First-principles data

formula  symmetry  system  method  result
InBN2  P3m1  -  HSEsol  theoretical E_g^dir 1.886 eV
cubic GdBi  #225  +1.6% biaxial (111) strain at constant perpendicular cell length  r2SCAN+D4  largest atomic spin magnetic moment 6.795 μ_B; ΔE vs. the undeformed cell 5.781 meV/atom; ⟨σ_∥⟩ (tension positive) 1.922 GPa